Calculated properties

Formula, Symmetry, System, Functional, Remark, Result
aqueous [Co(C10H12N2O8)(OH)]³⁻, -, "distorted octahedral, quartet, ligand bound by 2 amine N and 3 carboxyl O; ligand, in any protonation state: ethylenediaminetetraacetate", B3LYP-D4/C-PCM with no outer waters, -, highest harmonic wavenumber 3816 cm-1
tetragonal (P42/nmc) ZrO₂:Nd with Nd at a cation-site fraction of 6.25% and compensating V_O at an O-site fraction of 1.56%, -, "clamped to the polar phase's (111) plane at +2% biaxial strain, in its own lowest orientation, one quasi-random Zr30Nd2O63 cell", r2SCAN meta-GGA, "not checked against measurements; the tetragonal cell is distorted, and is tetragonal only on average", mean optical permittivity 4.94
hexagonal La2O3, P-3m1, "Al on La's site next to interstitial H, charge -1", r2SCAN meta-GGA, -, Bader charge of O (mean over 2 atoms 3.4 Å from the defect's centre) -1.53 e; Bader charge of O (one atom 3.6 Å from the defect's centre) -1.41 e; Bader charge of O (one atom 3.7 Å from the defect's centre) -1.41 e; Bader charge of O (one atom 4.0 Å from the defect's centre) -1.36 e; Bader charge of O (mean over 2 atoms 4.1 Å from the defect's centre) -1.36 e; Bader charge of La (one atom 4.4 Å from the defect's centre) 2.08 e
reactant adduct in the vapor-phase ligand-exchange step HfH₃F + BH₃ → HfH₄ + BH₂F, -, singlet, ωB97X-D3(BJ), -, entropy at 298 K and 1 bar relative to the separated reactants -141.0 J/(mol K); Hf-B distance (additional bond between the two reactants) 2.29 Å; Hf-B Mayer bond order (additional bond between the two reactants) 0.52; Hf-H distance (additional bond between the two reactants) 2.12 Å; Hf-H Mayer bond order (additional bond between the two reactants) 0.29; H-B distance (additional bond between the two reactants) 1.25 Å
"an SnS-type monolayer of Sn2SeTe (Sn and Se above, Sn and Te below)", -, relaxed from a polar start, r2SCAN meta-GGA, not checked against measurements, lattice constant along the armchair axis 4.725 Å; lattice constant along the zigzag axis 4.329 Å; thickness between its outer atomic planes 2.87 Å; polar displacement of the metals along the armchair axis 0.409 Å; in-plane 2D polarization 323 pC/m; electrostatic potential step (vacuum above minus below) 0.014 V
interstitial H near the interface of HfO2 on Si(001), -, "0.8 Å into the amorphous HfO2 from interface 2, the lower (001) face of Si against HfO2, bonded to 1 O at charge +1, bonded to 2 Hf at charge -1", HSE06 hybrid DFT, one site in one model; its depth differs with its charge; this method missed its lab check; includes rebonding, mass-weighted displacement ΔQ between the charge states (+1/-1) 24.8 amu^½ Å
4H-silicon carbide, -, "technetium substitutional on silicon (TcSi), 4H polytype, charge 0, spin 1/2, on the quasi-cubic site of Si, about C1 symmetry, nucleus: Si with 4 C at 1.87 to 1.89 Å, 3.12 Å from the atom with the most spin", PBEsol on HSE06 geometries, the isotropic part lacks core polarization, isotropic ²⁹Si hyperfine coupling a -37.8 MHz; axial ²⁹Si hyperfine coupling b (A∥ = a + 2b) -3.22 MHz
defective BaZrO₃ in the perovskite structure with 1 O vacancy and 1 Zr-site Zn per 8 f.u., -, "lowest arrangement found, stress-free, space group Cm, pseudocubic axes a ≤ b ≤ c", r2SCAN+rVV10, not checked against measurements; its symmetry isn't settled; includes local shifts around the defects, mean polar displacement of Zr along a 0.000 Å; mean polar displacement of Zr along b 0.000 Å; mean polar displacement of Zr along c 0.046 Å
zirconium nitride, Fm-3m, "randomly distributed substitutional Si on Zr sites, 5.8 per 100 lattice sites, or 12% of the Zr sites", DFT (PBEsol), -, shortest distance from Si to the nearest Si 2.77 Å; shortest distance from Si to the nearest Zr 2.85 Å; shortest distance from Si to the nearest N 1.77 Å; shortest distance from Zr to the nearest Zr 3.08 Å; shortest distance from Zr to the nearest N 2.16 Å; shortest distance from N to the nearest N 2.59 Å
amorphous In-Ga-Zn oxide (In:Ga:Zn = 3:2:1), -, "O atom (bonded to 2 In and 2 Ga at 1.88 to 2.39 Å), defect-free, quenched sample 4", HSE06 on r2SCAN geometries, such values missed their lab check; a learned potential made the glass, quadrupole coupling C_Q of ¹⁷O -2.46 MHz
surface step Al(CH₃)₃* + NiCl₂* → Al(CH₃)₃Cl* + NiCl* on the aluminum-terminated (10-11) face of Ni₂Al₃, -, -, optB88-vdW//rev-vdW-DF2, this method puts whole depositions too far uphill, reaction energy (each species adsorbed separately) 0.00 eV
pristine molybdenum (110) substrate, -, "C atom (bonded to 2 H, N and C) of intact adsorbed (3-aminopropyl)triethoxysilane, coverage 0.65 per nm²", r2SCAN ΔSCF on r2SCAN+rVV10 geometries, not checked against measurements, "core-level C 1s binding-energy shift (relative to C bonded to 2 H, N and C in gaseous APTES, after adding the adsorbate-free surface's work function) -0.03 eV; initial-state part of the C 1s shift (relative to C bonded to 2 H, N and C in gaseous APTES, after adding the adsorbate-free surface's work function) 2.48 eV; final-state (screening) part of the C 1s shift (relative to C bonded to 2 H, N and C in gaseous APTES, after adding the adsorbate-free surface's work function) -2.51 eV"
first transition state in the aqueous oxidation of the Si-Si bond of SiF3-Si(GeH3)3 (a cluster model of SiGe) by peracetic acid, -, "3 further explicit waters, etchant at 1 mol/L, multistep oxidation; at this point: Si-O forms and H transfer", ωB97M-V/SMD//B3LYP-D4, -, Si-Si Wiberg bond order (bond to the leaving group) 0.90; intrinsic atomic orbital charge on the central Si 1.67 e; intrinsic atomic orbital charge on the leaving Si -0.14 e; Si-O Wiberg bond order (forming bond) 0.28
RuSi, Pm-3m, "Ag migration by the vacancy mechanism, on Si's site, paired with a vacancy of Si", r2SCAN meta-GGA, -, Bader charge of Ag (in the lowest state) 0.00 e; magnetic moment of Ag (in the lowest state) 0 μB; relaxation volume (in the lowest state) -0.6 Å³; shortest Ag-Ru distance (in the lowest state) 2.62 Å; shortest Ag-Si distance (in the lowest state) 2.88 Å
F-terminated m-HfO₂(-111) (18.3 F nm⁻²), -, "ligand transfer F* + SiHCl(CH3)2 → H* + SiFCl(CH3)2, which hands H to a top Hf atom (originally bonded to 5 F and 3 O), 1.31 nm² cell", r2SCAN+rVV10, "not checked against measurements; the starting site has a lower form; the surface is metastable, as it has a lower form", "adsorption energy before reaction (negative if bound) -0.65 eV; reaction energy (from the separated reactants to the adsorbed products, before desorption) 0.24 eV; reaction energy (from the separated reactants to the separated products, in the surface's lowest form found) 0.44 eV"
NH₂OH + SiH(OH)₂(GeH₃) → SiH(OH)₂(ONH₂) + GeH₄ (in water), -, "undissociated molecules at 1 mol/L in pure water, no explicit solvent", r2SCAN-D4/SMD//B3LYP-D4, checked against only a few measurements, Gibbs energy of reaction at 25 °C -97.4 kJ/mol
corundum (alumina), -, "platinum substitutional on aluminum (PtAl), charge +2, spin 1/2, about C1 symmetry, nucleus: O with 3 Al at 1.91 to 2.10 Å and 1 Pt at 1.96 Å, 1.96 Å from the atom with the most spin", r2SCAN on HSE06 geometries, -, quadrupole coupling eQVzz/h of ¹⁷O -6.13 MHz; net spin on the atom (in its Voronoi cell) 0.029 electrons
amorphous Ti₃₈B₂₅N₃₇ with one added P atom, -, "relaxed from the largest voids, mean over sites", RPBE on r2SCAN geometries, not checked against measurements; a learned potential made the glass, solution energy (against bulk P) 0.71 eV
metathesis reaction TiI₄ + In(CH₃)₃ → Ti(CH₃)I₃ + In(CH₃)₂I in the gas phase, -, -, CCSD(T)//ωB97X-D3(BJ), not checked against measurements, reaction enthalpy at 298 K -19.3 kJ/mol
cubic boron arsenide, F-43m, "complex formed by a carbon substitutional on arsenic and the hydrogen interstitial (C_As–Hᵢ), charge 0, C3v symmetry, local vibrational mode: the highest of 9, mainly a stretch of C-H", r2SCAN meta-GGA, "rough, as the stretch pulls hard on its neighbours", isotope shift of the harmonic wavenumber (D in place of the defect's H) -523.9 cm-1; harmonic H/D wavenumber ratio (D in place of the defect's H) 1.396
amorphous Ga-Zn oxide (Ga:Zn = 2:1), -, "Zn atom (bonded to 4 O; to 5 O without the defect; 2.36 Å from the defect) at an O vacancy holding one H (charge +1; as H on metal; the missing O was bonded to 2 Ga and 2 Zn; nearest metals Ga at 2.2 Å, Zn at 2.4 Å, Ga at 2.4 Å, Zn at 2.6 Å and Ga at 3.5 Å)", r2SCAN meta-GGA, "not checked against measurements; a learned potential made the glass; without the cell's charged background, about 0.2 eV higher per unit of positive charge; with the core hole its sign may differ", initial-state Zn 1s binding-energy shift (relative to its element's mean in the defect-free film) 0.46 eV; initial-state Zn 1s binding-energy shift (relative to the same atom without the defect) 0.34 eV
clean p(2×2)-reconstructed Si₀.₅Ge₀.₅(100) surface with asymmetric dimers, -, "F atom (bonded to Si of the surface; F-surface Si 1.61 Å) of reacted ClF3 (split into Cl (on Ge) and 3 × F (on Si)), coverage 0.82 per nm²", r2SCAN ΔSCF on r2SCAN+rVV10 geometries, one random arrangement of the alloy; other products may be lower, "core-level F 1s binding energy (from the vacuum level of the adsorbate-free surface, calibrated to one measured line) 689.88 eV"
a-In–Ga–Zn–O with cation ratio In:Ga:Zn = 2:1:3, -, "O atom (of a hydroxyl; neighbours Zn at 1.95 Å (which has 4 O), Zn at 2.03 Å (5 O), In at 2.40 Å (5 O); H at 0.970 Å; 0.97 Å from the defect) at interstitial H (charge -1; as a hydroxyl; nearest metals Zn at 2.5 Å, Zn at 2.5 Å, In at 2.7 Å, Ga at 2.7 Å and Zn at 3.2 Å)", r2SCAN ΔSCF, "a learned potential made the glass; it may ionize in a larger cell; metals trap two of the electrons, and in HSE06 such forms are almost never as stable as charge +1; without the cell's charged background, about 0.2 eV higher per unit of positive charge", core-level O 1s binding-energy shift (relative to its element's mean in the defect-free film) 1.91 eV
gaseous Ir(OMe), -, name: methoxoiridium, binary-encounter-Bethe (BEB) theory on G0W0 levels//ωB97X-D3(BJ), not checked against measurements, total electron-impact ionization cross section at 50 eV 12.2 Å²; total electron-impact ionization cross section at 70 eV 12.7 Å²; total electron-impact ionization cross section at 100 eV 12.3 Å²; total electron-impact ionization cross section at 200 eV 9.89 Å²; total electron-impact ionization cross section at 500 eV 5.88 Å²; total electron-impact ionization cross section at 1000 eV 3.59 Å²